Computed values

- hexagonal BN, H<sub>i</sub>-V<sub>N</sub> complex, at the measured lattice, charge -1, spin 1/2, about Cs symmetry, nucleus: H with 1 B at 1.17 Å, part of the defect, 2.28 Å from the atom with the most spin: DD-PBE0 on HSE06 geometries isotropic hyperfine constant a of the ¹H nucleus 1.11 MHz, ¹H anisotropic hyperfine constant b (A∥ = a + 2b) 3.97 MHz, net unpaired spin inside the atomic Voronoi polyhedron 0.040 electrons
- HfCl<sub>4</sub>/wz-ZnO(10-10), hydroxylated (terminal OH: 3.0 nm⁻², bridging OH: 3.0 nm⁻², H<sub>2</sub>O: 3.0 nm⁻²), adsorbed as the whole molecule, 0.75 per square nanometre: r2SCAN+rVV10 (remark: not checked against measurements; a bond of the surface opens) electronic adsorption energy ΔE<sub>ads</sub>, exothermic negative -2.37 eV
- ZnO (P63mc) with Lu on 2.78% of the Zn sites (1.2×10²¹ cm⁻³), periodic array of neutral dopants, at the undoped r2SCAN lattice, no spin-orbit coupling: LAK on r2SCAN geometries (remark: not checked against measurements) root-mean-square matrix element for electron scattering by dopants, multiplied by the cell volume, at wavevector transfer 0.60 Å⁻¹ and 1.05 eV from the band edge 22 eV Å³
- glassy InGaZnO<sub>4</sub>, O atom (bonded to 2 Ga and 2 Zn; 2.75 Å from the defect) at interstitial H (charge -1; as H on metal; nearest metals Zn at 1.7 Å, Zn at 1.8 Å, Ga at 3.0 Å, Ga at 3.0 Å and Zn at 3.2 Å): HSE06 on r2SCAN geometries (remark: such values missed their lab check; a learned potential made the glass; usually not the lowest form at this charge) oxygen-17 quadrupolar coupling C_Q 1.93 MHz
- (101)-oriented TiO<sub>2</sub>/HfO<sub>2</sub> superlattice in the rutile structure, 1 and 1 cation planes in turn, stress-free, space group Pc, the ideal rutile cell's axes, single domain at 0 K and fixed strain: r2SCAN+rVV10 with PBEsol's Born charges and ε∞ (remark: this method missed its lab check; the cell is polar, so this may be a frozen ferroelectric's response; undoped rutile TiO2 comes out much too soft) lowest principal value of the static dielectric constant κ 38.1, middle eigenvalue of the static dielectric tensor 48.0, largest principal zero-frequency dielectric constant 48.3
- cubic Si [No. 227], Sn_Si at the 90° Shockley partial, Burgers vector 1/6⟨112⟩, line along ⟨110⟩, glide plane (111), core structure: glide set, with the double-period reconstruction, one defect per 15.4 Å of line: HSE06 on r2SCAN geometries (remark: the same calculation in r2SCAN missed its lab check) defect–dislocation interaction energy, attraction counted as positive, Fermi energy 0.09 eV above the valence band edge 0.50 eV, defect–dislocation interaction energy, attraction counted as positive, Fermi energy 0.97 eV above the valence band edge 0.50 eV
- gaseous CH2FI, name: fluoroiodomethane: ωB97M-V//ωB97X-D3(BJ) (remark: not checked against measurements) EA (adiabatic, anion made up of loosely associated fragments) 0.99 eV
- clean Si(001)-2x1, one subsurface As just under the site, reaction SiH2Cl2(g) → SiHCl2* + H* (dissociative adsorption) at the two atoms of one dimer (bare Si and bare Si), 2.36 nm² surface cell: rev-vdW-DF2//r2SCAN+rVV10 (remark: not checked against measurements) ΔE<sub>ads</sub> before reaction (negative if bound) -0.33 eV, reaction energy relative to the separated reactants -1.97 eV, energy of the product at the best site found, relative to the separated reactants -2.04 eV
- solution-phase equilibrium [WO<sub>2</sub>F<sub>2</sub>(OH)(H<sub>2</sub>O)]⁻ ⇄ [WO<sub>2</sub>F<sub>2</sub>(OH)<sub>2</sub>]²⁻ + H⁺ (solvent: water): r2SCAN-D4/SMD//B3LYP-D4 with no outer waters and a literature proton hydration energy (remark: the same calculation in ωB97M-V/SMD missed its lab check; the method's mean absolute error on like measurements is 4.0 log units) pKa value at 25 °C 10.3
- bare Cu(111), reaction Mo(MeCp)(CO)2(NO) → C8H6MoNO3* + H* (by C-H scission; Mo(MeCp)(CO)2(NO) = dicarbonyl(methylcyclopentadienyl)(nitrosyl)molybdenum), 0.88 nm² cell: r2SCAN+rVV10 C–H separation at the saddle point for the bond that breaks 1.66 Å, lower bound on ν<sub>imag</sub> of the transition state 819 cm^-1
- adlayer of tmeda on Ni-terminated δ-Ni2Si(100) (axes b < a < c), 1.57 nm² cell, tmeda: tetramethylethylenediamine: rev-vdW-DF2 (remark: not checked against measurements) average binding energy per adsorbate at 0.6 per nm², with negative meaning bound -2.54 eV, average binding energy per adsorbate at 1.3 per nm², with negative meaning bound -2.40 eV, average binding energy per adsorbate at 1.9 per nm², with negative meaning bound -1.67 eV, average binding energy per adsorbate at 2.5 per nm², with negative meaning bound -1.33 eV
- single Rh adatom on hydroxylated α-Al2O3(0001), with 15.3 bridging OH per nm², no reaction with the surface: rev-vdW-DF2 (remark: the same calculation in r2SCAN+rVV10 missed its lab check) energy released on adsorbing a free atom from vacuum (positive if exothermic) 1.37 eV
- reaction Ru(acac)* + H* → Ru* + Hacac* on Ru(10-15), Hacac: acetylacetone (enol), acac: acetylacetonate: rev-vdW-DF2 (remark: this method missed its lab check; the saddle is only one stage's, and another may be higher; DFT didn't follow the whole path) E<sub>act</sub> vs. separately adsorbed reactants 1.72 eV
- non-crystalline In–Ga–Zn oxide with [In]:[Ga]:[Zn] = 2:2:1, Ga atom (bonded to 4 O at 1.84 to 1.86 Å), undefected host, quenched structure no. 8: r2SCAN (remark: such values missed their lab check; a learned potential made the glass) ⁷¹Ga NMR quadrupolar coupling parameter C_Q 13.6 MHz, asymmetry η<sub>Q</sub> of the quadrupole coupling tensor 0.27
- polar orthorhombic (Pca21) ZrO2 with La on 12.5% of the cation sites and compensating vacancies on 3.12% of the O sites, (111) film at 0% biaxial strain, one quasi-random Zr28La4O62 cell, single domain, axis 1 the long one and 3 along the polarization as counted from fluorite: r2SCAN+rVV10 (remark: not checked against measurements; the polar phase is strongly distorted) clamped-film piezoelectric coefficient d<sub>33</sub>,f along the film normal -0.03 pm/V
- O-site vacancy in amorphous quaternary In–Ga–Zn–O, In:Ga:Zn = 1:4:1, 174-atom supercell, sample 8: HISS (remark: a learned potential made the glass; not checked against measurements) E<sub>C</sub> − ε(+2/0) with each charge state at its lowest-energy site 0.39 eV
- clean TiSi<sub>2</sub>(001) with the C54 structure, reaction hexyne → C6H9* + H* (by C-H scission; hexyne = 3-hexyne), lateral cell area 1.57 nm², under 10 Pa of gas: transition-state theory on rev-vdW-DF2//r2SCAN+rVV10 (remark: this method missed its lab check on sticking probabilities; the adsorbed molecule has a nearly broken bond; the slab has a lower form) Arrhenius activation energy referenced to the adsorbed state at 250 °C 0.51 eV, log k (base 10, k in s⁻¹) for the surface reaction from the adsorbed state at 250 °C 8.1
- non-crystalline In–Ga–Zn oxide with [In]:[Ga]:[Zn] = 2:3:1, Zn atom (neighbours O at 1.99, 2.01, 2.03 and 2.18 Å; nearest metal Ga at 3.15 Å; 2.03 Å from the defect) at an O vacancy (charge +1; the missing O was bonded to 2 Ga and 1 Zn; nearest metals Ga at 1.8 Å, Zn at 2.0 Å, In at 2.5 Å, Ga at 3.0 Å and Zn at 3.2 Å): r2SCAN (remark: a learned potential made the glass; it may ionize in a larger cell; this form is never the stable one in HSE06) N<sub>s</sub>↑ − N<sub>s</sub>↓ in the atom's PAW sphere 0.016 electrons, p-electron spin moment of the atom within its PAW sphere 0.013 electrons, d contribution to the atomic spin moment inside the PAW sphere 0.007 electrons
- 2H-MoTe<sub>2</sub> [No. 194], Hf<sub>Mo</sub>: r2SCAN+rVV10 with HSE06 band edges E<sub>ZPL</sub> (hole capture, initial charge -2) 0.70 eV, lattice relaxation energy for hole capture by the -2 charge state 0.06 eV, full width at half maximum of the emission band at 300 K for hole capture at charge -2 0.13 eV
- monoclinic P21/c HfO<sub>2</sub>, lattice-matched to the polar phase's (111) plane under -2% biaxial strain, in its own preferred orientation by energy: LDA (remark: not checked against measurements; the monoclinic phase is strongly distorted) shortest lattice parameter of the pseudocubic cell 4.975 Å, intermediate pseudocubic lattice constant 5.100 Å, longest pseudocubic axis 5.292 Å
- free-standing ZrO<sub>2</sub> slab (parent phase: tetragonal P42/nmc, orientation: (110), cation layers: 3), pristine surface, indexed using lattice parameters 3.6, 3.6 and 5.2 Å: r2SCAN+rVV10 (remark: not checked against measurements; the film left that phase as it relaxed, and what it became depends on the search) effective coordination number in cation layer 1 from the surface, averaged over both faces 4.7, effective coordination number in cation layer 2 from the surface, averaged over both faces 5.4
- bare W(110) slab, reaction Hf(NMe2)4 → C8H23HfN4* + H* (by C-H scission; Hf(NMe2)4 = tetrakis(dimethylamido)hafnium) at a full inhibitor layer of butanal (bound by butanal → C4H7O* + ½ H2; 4.0 per nm²), lateral cell area 1.48 nm², under 10 Pa of gas: transition-state theory on r2SCAN+rVV10 (remark: not checked against measurements; a product has no bond to the surface, and might desorb; an unconfirmed saddle; assumes that the H is carried off; with estimated vibrations) lg(r<sub>net</sub> / s⁻¹) per site, competing pathways excluded, T = 150 °C -13.7, lg(r<sub>net</sub> / s⁻¹) per site, competing pathways excluded, T = 250 °C -12.4, lg(r<sub>net</sub> / s⁻¹) per site, competing pathways excluded, T = 350 °C -11.4
- process CH<sub>3</sub>CHF<sub>2</sub>(g) + e⁻ → CH<sub>3</sub>CF<sub>2</sub>(g) + H⁺(g) + 2e⁻, parent molecule: 1,1-difluoroethane: B2GP-PLYP-D3(BJ)//ωB97X-D3(BJ) (remark: this method's mean absolute error is over its lab check's limit) thermodynamic energy threshold E<sub>thr</sub> at 0 K 17.76 eV
- gas-phase reaction NH3 + Si(OH)3(Si(OH)3) → SiH(OH)3 + Si(OH)3(NH2), second reactant: a molecular model of an oxygen vacancy, which is an Si-Si bond; surface modeled: silica: transition-state theory with Eckart tunneling on PW6B95-D3(BJ)//ωB97X-D3(BJ) (remark: not checked against measurements; another of the model's groups binds in the highest saddle, which may lie too low; one step's saddle wasn't found in DFT) common logarithm of the high-pressure limiting rate coefficient in cm³ molecule⁻¹ s⁻¹ at 100 °C -26.3, common logarithm of the high-pressure limiting rate coefficient in cm³ molecule⁻¹ s⁻¹ at 200 °C -23.8, common logarithm of the high-pressure limiting rate coefficient in cm³ molecule⁻¹ s⁻¹ at 300 °C -22.1, common logarithm of the high-pressure limiting rate coefficient in cm³ molecule⁻¹ s⁻¹ at 400 °C -21.0
- MoF<sub>6</sub> on Si/Mo(110) at an Si precoverage of 10.7 atoms/nm², surface cell area 1.12 nm²: rev-vdW-DF2 (remark: the surface itself rearranges) minimum adsorbate–surface F–Si distance 1.68 Å, maximum Mo-F bond length within the adsorbate 2.31 Å
- borophosphosilicate glass with three B and two P to 14 Si (modelled as Si28B6P4O75), one CO2 molecule: rev-vdW-DF2 on r2SCAN+rVV10 geometries (remark: not checked against measurements; the glass is a bond-switching model) incorporation energy at the lowest-energy site (relative to the isolated gas species, negative if bound, median of 5 supercells) -0.38 eV
- one Rh atom on free-standing pristine monolayer 1T-PtSe2: r2SCAN+rVV10 (remark: this method missed its lab check; may not be converged) maximum binding energy over all sites, relative to the free atom (positive = bound) 3.16 eV, E<sub>TS</sub> (through-sheet penetration, free atom = 0) -1.58 eV, most favourable site energy per Rh atom relative to bulk Rh 2.63 eV, E<sub>TS</sub> for penetration vs. bulk Rh 4.21 eV
- product complex of the gas-phase ligand exchange MoO2Br2 + Al(N(CH3)2)3 → MoO2(N(CH3)2)Br + Al(N(CH3)2)2Br, multiplicity = 1: ωB97X-D3(BJ) Mo–Br distance (bond broken in the reaction) 4.08 Å, Mo–Br Mayer BO (bond cleaved in the reaction) 0.03, Al–N distance (bond broken in the reaction) 4.43 Å, Al–N Mayer BO (bond cleaved in the reaction) 0.00, separation of the molybdenum and nitrogen atoms between which the reaction forms a bond 1.90 Å, bond order (Mayer) of the Mo–N bond formed on going from reactants to products 1.16
- gas-phase dissociative electron attachment e⁻ + GeMe3(Me-amd) → GeMe2(Me-amd) + CH3⁻, Me-amd: N,N'-dimethylacetamidinato: r2SCAN-D4//ωB97X-D3(BJ) (remark: not checked against measurements) thermodynamic energy threshold E<sub>thr</sub> at 0 K 3.23 eV
- aqueous cleavage of the Si-O bond of Si(OH)3-OC2H5 (a cluster model of deposited SiO2) by acid hydrolysis with H3O⁺, 3 additional explicit H₂O, etchant at 1 mol L⁻¹, associative reaction path: r2SCAN-D4/SMD//B3LYP-D4 (remark: this method missed its lab check; the change with temperature is unreliable; probably too high, as the hydronium must stay beside the bond) log10 k (Eyring, per bond, k in s⁻¹, 80 °C, 1 M etchant) 1.9, log10 k (Eyring, per bond, k in s⁻¹, 160 °C, 1 M etchant) 2.0
- the reaction CH3CO* → CH3C* + O* on Al-terminated RuAl(100): RPBE//rev-vdW-DF2 (remark: not checked against measurements) Δ<sub>r</sub>E for separately adsorbed species 0.40 eV
- gaseous Co(NMe2), name: (dimethylamido)cobalt: ωB97M-V//ωB97X-D3(BJ) (remark: a ground state's spin is unsure; spin-contaminated) E<sub>el</sub>(quintet) − E<sub>el</sub>(triplet) 0.35 eV